Calculated properties

Mo in Im-3m, relaxed [111] tensile loading at a fixed hydrostatic pressure of −2 GPa, stress and strain measured from equilibrium at that pressure by DFT (r2SCAN) (remark: not checked against measurements; approximate; only a few wavevectors were tested) → true stress at the first instability (by a soft phonon) 30.4 GPa, engineering tensile strain at the first instability 21.8 %
a-Al₂O₃ with an OH site density of 7.2 sites/nm², bis(ethylcyclopentadienyl)ruthenium adsorbed on a full inhibitor layer of acetylacetone (enol) (bound by Hacac + OH* → C5H7O2* + H2O; 3.6 per nm²), at a gas pressure of 10 Pa, in a 1.11 nm² simulation cell by transition-state theory on ωB97M-V//r2SCAN+rVV10 (remark: not checked against measurements; crowded by its periodic images; one patch of a glass that a learned potential made; the slab has a lower form; with estimated vibrations) → log10 of the equilibrium fractional coverage by the intact molecule, ignoring reactions (250 °C) -7.2
hydroxylated monoclinic HfO₂(-111) with 2.3×10¹⁴ cm⁻² terminal and 2.3×10¹⁴ cm⁻² bridging OH groups, reaction O-H* + (O)2Hf(NMe2)2* → (O)3Hf(NMe2)* + HNMe2 (later ligand exchange; following O-H* + Hf(NMe2)4 → O-Hf(NMe2)3* + HNMe2 and then O-H* + O-Hf(NMe2)3* → (O)2Hf(NMe2)2* + HNMe2; the grafted Hf is bonded to four O of the surface), cell cross-section 1.31 nm² parallel to the surface by RPBE//r2SCAN+rVV10 (remark: not checked against measurements; may be largely strain; the initial surface has a lower form) → reaction energy (to the separated products) 1.07 eV, reaction energy (to the adsorbed products, before desorption) 0.05 eV
monoclinic P21/c ZrO₂ with 6.25% cation-site Pr doping and 1.56% of O sites vacant for charge compensation, unstressed, disorder represented by a single Zr₃₀Pr₂O₆₃ quasirandom cell by r2SCAN+rVV10 → mean Born effective charge of Pr 4.19 e, mean Born effective charge of Zr 5.28 e, mean Born effective charge of O -2.65 e
reaction WF₆(g) + Si₂Cl₆(g) → W(SiCl₃)F₅(g) + SiCl₃F(g) by ωB97M-V//ωB97X-D3(BJ) (remark: not checked against measurements) → reaction enthalpy at 298 K 19.0 kJ/mol, Gibbs energy of reaction at 100 °C and 1 bar 7.4 kJ/mol, Gibbs energy of reaction at 200 °C and 1 bar 4.4 kJ/mol, Gibbs energy of reaction at 300 °C and 1 bar 1.6 kJ/mol, Gibbs energy of reaction at 400 °C and 1 bar -1.3 kJ/mol
amorphous In-Ga-Zn oxide (In:Ga:Zn = 4:2:3), In atom (neighbours O at 2.02, 2.10, 2.16, 2.18 and 2.20 Å; nearest metal Ga at 3.04 Å; 3.14 Å from the defect) at interstitial H (charge 0; as H on metal; nearest metals Zn at 1.8 Å, Ga at 2.6 Å, Zn at 2.8 Å, In at 2.8 Å and In at 3.1 Å) by HSE06 on r2SCAN geometries (remark: a learned potential made the glass; the structure isn't a minimum in HSE06; this method's Ga and In couplings were 30 to 70% too small in two measured radicals; the isotropic part lacks core polarization; this form is never the stable one in HSE06) → isotropic ¹¹⁵In hyperfine coupling -27.4 MHz, principal ¹¹⁵In hyperfine value (smallest in size) -26.8 MHz, principal ¹¹⁵In hyperfine value (middle in size) -27.0 MHz, principal ¹¹⁵In hyperfine value (largest in size) -28.3 MHz
VCp2 adsorbed on α-cristobalite SiO2(101) with 4.9 single silanols per nm², adsorbed without dissociation, 0.61/nm² by ωB97M-V//r2SCAN+rVV10 (remark: the same calculation in r2SCAN+rVV10 missed its lab check) → adsorption energy (negative if bound) -0.74 eV
one K atom on a perfect, vacancy-free 1T-HfSe₂ ML sheet (freestanding), as adsorbed by r2SCAN+rVV10 → Bader charge of K 0.89 e, shortest K-Se distance 3.17 Å
SiI4 adsorbed on Mo/Si-terminated tetragonal MoSi2(110) by rev-vdW-DF2 (remark: this method missed its lab check) → adsorption energy (negative if bound) -3.22 eV, formation energy (against HI(g), SiH4(g) and H2(g)) -5.89 eV
amorphous Si-O-C network in which 9% of the atoms are C and none are H (model stoichiometry Si₄₂C₁₀O₆₄), reaction Si-O + HCl → Si-Cl + H-O of one molecule with one Si-O bond, representative scissile bond of 1.63 Å, attacked Si center 4-fold coordinated by O, departing O 2-fold by Si with a bond angle of 134° by transition-state theory on r2SCAN+rVV10 (remark: not checked against measurements; the glass is a bond-switching model; rough, as the saddle's unstable mode wasn't resolved; the attacked bond doesn't fully break; no tunnelling or back reaction) → log10 of the prefactor in s⁻¹ (including the zero-point term, 900 °C) 12.5
gaseous XeF, name: xenon monofluoride by ωB97M-V without VV10//ωB97X-D3(BJ) → dipole moment 2.37 D
Cu in Fm-3m, jump of one solute Ir atom into a neighboring Cu vacancy, jump vector (0, 0.5, 0.5) in fractional coordinates, jump length 2.53 Å by PBEsol + a wind-force scattering model (remark: the same calculation in r2SCAN missed its lab check) → electron-wind coefficient K, the wind's effective charge times the resistivity (negative if pushed along the electron flow) (current along the jump) -490 μΩ cm
gaseous GeMeEt⁺, doublet, cation of: ethyl(methyl)germanium by ωB97X-D3(BJ) → Hirshfeld charge on the Ge atom 0.71 e, Hirshfeld charge on the methyl ligand 0.11 e, Hirshfeld charge on the ethyl ligand 0.18 e, Hirshfeld spin population on the Ge atom 0.66, Hirshfeld spin population on the methyl ligand 0.14, Hirshfeld spin population on the ethyl ligand 0.20
the reaction CC(C)O* → CCO* + C* on Ru(10-15) by rev-vdW-DF2 (remark: not checked against measurements) → reaction energy (each species adsorbed separately) -0.62 eV
the gas-phase reaction Hf(MeCp)2Me(OMe) → Hf(MeCp)2Me + OMe by a collision-limit estimate on PBE0-D3(BJ) (remark: not checked against measurements) → log10 of an upper bound on the high-pressure rate constant in s⁻¹ (200 °C) -27.1, log10 of an upper bound on the high-pressure rate constant in s⁻¹ (300 °C) -19.0, log10 of an upper bound on the high-pressure rate constant in s⁻¹ (400 °C) -13.3
regular O site near the a-Al₂O₃/bixbyite In₂O₃(001) interface, 0.0 Å into the amorphous Al2O3 from interface 2, total charge +1, reaction: O-H → H on another O, sought towards the channel's middle by HISS + transition-state theory with a kT/h prefactor (remark: one path at one site in one model; the products have a lower arrangement; not checked against measurements) → log10 of the zero-point-corrected reverse rate per second (at 125 °C) 2.5, log10 of the zero-point-corrected reverse rate per second (at 400 °C) 7.0